{"compound": "titanium aluminum nitride TiAlN2", "space_group": "R-3m", "method": "r2SCAN meta-GGA", "density of states N(E) averaged over approximately EF ± 0.2 eV [states/eV per atom]": 0.325, "mean Fermi velocity ⟨vF⟩ [10⁵ m/s]": 5.043}
{"compound": "Ti2GeSi3", "space_group": "Pmm2", "system": "(110) surface, 9.0 Å film", "method": "HSE06 hybrid DFT", "workfunction [eV]": 3.93}
{"compound": "potassium sodium iodide K3Na2I5", "space_group": "Immm", "system": "(0 1 0) facet, thickness t = 6.8 Å", "method": "r2SCAN meta-GGA", "surface energy γ [J m⁻²]": 0.10}
{"compound": "zirconium aluminum gallium nitride Zr6Al2GaN3", "space_group": "C2/m", "method": "DFT (PBEsol)", "incompressibility [GPa]": 148}
{"compound": "Ge2Si3C3", "space_group": "Pm", "method": "HSE06 hybrid DFT", "density of states N(E) averaged over approximately EF ± 0.4 eV [states/eV per atom]": 0.134}
{"compound": "Ti4FeZn intermetallic", "space_group": "P4/mmm", "method": "r2SCAN meta-GGA", "remark": "doubtful: it includes the strain energy of another functional's geometry", "formation energy from the elements [eV per atom]": -0.15}
{"compound": "chromium tungsten nitride CrWN2", "space_group": "Cm", "system": "chromium-site aluminum (Al_Cr), 1 of 8 replaced", "method": "HSE06 hybrid DFT", "density of states N(E) averaged over approximately EF ± 0.4 eV [states/eV per atom]": 0.160, "spin polarisation in the vicinity of the Fermi level [%]": 8.17, "total spin magnetic moment of the cell [μ_B]": 3.17, "largest atomic spin magnetic moment [μ_B]": 3.013}
{"compound": "BaAg2GaSn intermetallic", "space_group": "P4/nmm", "method": "r2SCAN meta-GGA", "density of states N(E) averaged over approximately EF ± 0.2 eV [states/eV per atom]": 0.486}
{"compound": "Ge2SnTe4", "space_group": "C2/m", "system": "(1 1 0) facet, thickness t = 15.5 Å", "method": "r2SCAN+SOC", "density of states N(E) averaged over approximately EF ± 0.2 eV [states/eV per atom]": 0.316}
{"compound": "indium gallium phosphide InGa4P5", "space_group": "R3m", "method": "HSE06 hybrid DFT", "calculated energy gap [eV]": 2.01}
{"compound": "TiNb2Mo3 intermetallic", "space_group": "P4/mmm", "method": "PET-OMat-S (machine-learned potential)", "Hill shear modulus [GPa]": 25.04, "VRH Young's modulus [GPa]": 71.97, "elastic modulus C11 [GPa]": 282.7, "elastic modulus C12 [GPa]": 144.7, "elastic modulus C13 [GPa]": 145.6, "elastic modulus C33 [GPa]": 277.0}
{"compound": "Hf2TaNi intermetallic", "space_group": "P4/mmm", "system": "(1 1 0) facet, thickness t = 6.6 Å", "method": "HSE06 hybrid DFT", "calculated energy gap [eV]": 0.00}
{"compound": "Ru3NiAl6 intermetallic", "space_group": "Amm2", "method": "MACE-MPA-0 (machine-learned potential)", "incompressibility [GPa]": 171}
{"compound": "SrCaPtAu intermetallic", "space_group": "F-43m", "method": "DFT (PBEsol)", "density of states N(E) averaged over approximately EF ± 0.2 eV [states/eV per atom]": 0.464, "mean Fermi velocity ⟨vF⟩ [10⁵ m/s]": 6.924, "Hill shear modulus [GPa]": 23.13, "VRH Young's modulus [GPa]": 61.53, "elastic modulus C11 [GPa]": 90.43, "elastic modulus C12 [GPa]": 45.33}
{"compound": "niobium selenide Nb3Se4", "space_group": "P63/m", "system": "(0001) facet, thickness t = 8.6 Å", "method": "PET-OMat-S (machine-learned potential)", "surface energy γ [J m⁻²]": 0.88}
{"compound": "hafnium tantalum germanide Hf3Ta2Ge3", "space_group": "P63/mcm", "system": "neutral missing tantalum atom (V_Ta), 32 atoms per supercell, pure elements as reference", "method": "PET-MAD-S 1.6 (machine-learned potential)", "formation energy [eV]": 2.05}
{"compound": "Ge7Si2C3", "space_group": "Cm", "system": "neutral C vacancy (site 2 of 3), 36-atom cell, from the pure elements", "method": "DFT-LDA", "remark": "doubtful: it includes the strain energy of another functional's geometry", "formation energy [eV]": 0.57}
{"compound": "Au5GaSn4", "space_group": "P1", "system": "neutral Sn-on-Au antisite (site 5 of 5), 30-atom cell, from the pure elements", "method": "HSE06 hybrid DFT", "remark": "doubtful: it includes the strain energy of another functional's geometry", "formation energy [eV]": 0.60}
{"compound": "GaAl4InP3Sb3", "space_group": "Pm", "method": "r2SCAN meta-GGA", "electron effective mass [m0]": 0.39}
{"compound": "Sr2MgPd3Ge4", "space_group": "P-4m2", "method": "HISS", "density of states N(E) averaged over approximately EF ± 0.4 eV [states/eV per atom]": 0.375}
{"compound": "vanadium chromium manganese germanide VCrMnGe", "space_group": "F-43m", "system": "(1 1 0) facet, thickness t = 8.1 Å", "method": "r2SCAN meta-GGA", "remark": "doubtful", "surface energy γ [J m⁻²]": 1.71}
{"compound": "SrIr2In2", "space_group": "P4/nmm", "system": "(100) surface, 4.5 Å film", "method": "r2SCAN meta-GGA", "average nearest-neighbor distance [Å]": 2.691, "film thickness t from the outermost nuclear positions [Å]": 3.514, "minimum atomic pair distance r_min [Å]": 2.438}
{"compound": "Sr2PdNiAs4", "space_group": "Pm", "method": "r2SCAN meta-GGA", "average volume per atom [Å3/atom]": 21.1}
{"compound": "cobalt hafnium silicide Co2Hf3Si4", "space_group": "C2/m", "method": "r2SCAN meta-GGA", "density of states N(E) averaged over approximately EF ± 0.4 eV [states/eV per atom]": 0.524}
{"compound": "iron lead germanide Fe3PbGe2", "space_group": "P6/mmm", "method": "LDA (VWN)", "density of states N(E) averaged over approximately EF ± 0.4 eV [states/eV per atom]": 1.081, "spin polarisation in the vicinity of the Fermi level [%]": -54.74, "largest atomic spin magnetic moment [μ_B]": 1.145}
{"compound": "CsIF6", "space_group": "R-3", "system": "(11-20) facet, thickness t = 4.1 Å", "method": "r2SCAN meta-GGA", "electron affinity (EA) [eV]": 3.29}
{"compound": "copper iron aluminum oxide Cu2FeAlO4", "space_group": "P-3m1", "method": "DFT (PBEsol)", "density of states N(E) averaged over approximately EF ± 0.2 eV [states/eV per atom]": 0.445, "spin polarisation in the vicinity of the Fermi level [%]": -99.96, "largest atomic spin magnetic moment [μ_B]": 0.945}
{"compound": "SrB2C2", "space_group": "P4/mbm", "system": "(1 0 0) facet, thickness t = 10.8 Å", "method": "HSEsol+SOC", "calculated minimum direct band gap [eV]": 1.605}
{"compound": "Co2NiAg intermetallic", "space_group": "I4/mmm", "system": "silver-site lead (Pb_Ag), 1 of 9 replaced", "method": "vdW-DF-C09", "density of states N(E) averaged over approximately EF ± 0.4 eV [states/eV per atom]": 1.327, "spin polarisation in the vicinity of the Fermi level [%]": -72.53, "largest atomic spin magnetic moment [μ_B]": 1.702}
{"compound": "InGaTe3", "space_group": "P21/c", "system": "(001) surface, 11.0 Å film", "method": "HSE06 hybrid DFT", "calculated energy gap [eV]": 1.51}
{"compound": "PdAgF4", "space_group": "P21/c", "system": "(001) surface, 5.6 Å film", "method": "HISS+SOC", "remark": "doubtful: it includes the strain energy of another functional's geometry", "surface energy γ [J m⁻²]": 0.40}
{"compound": "Sn2S3Se", "space_group": "P-1", "system": "two-dimensional (2D) nanosheet, 1 layer thick", "method": "r2SCAN+D3(BJ)", "VBM depth below vacuum [eV]": 6.81}